Calculated properties

Calculations on trigonal Sn$_{3}$Pt$_{2}$S$_{8}$Se$_{2}$ in P3m1, #156 (-1.5% uniaxial strain along [11-20], other dimensions held) with rVV10 (remark: without LO-TO splitting) yield a highest zone-center phonon of 336 cm⁻¹.
With HSEsol, we obtain for Ti3Zn2Al in P4/mmm (remark: without LO-TO splitting) a highest zone-center phonon of 318 cm⁻¹.
Calculations on orthorhombic Ca$_{3}$Mn$_{2}$O$_{5}$ in Immm, #71 with PET-OMat-S (machine-learned potential) (remark: without LO-TO splitting) yield a highest zone-center phonon of 637 cm⁻¹.
Calculations on monoclinic Ta$_{2}$Se$_{3}$ in P2$_{1}$/m, #11 (-1% biaxial strain in the (010) plane) with DFT-PBEsol (remark: without LO-TO splitting) yield a highest zone-center phonon of 286 cm⁻¹.